Simulation summary

| Formula | Symmetry | Theory | Volume [Å³/atom] |
|---|---|---|---|
| TaAu | P4/mmm | r²SCAN | 17.3 |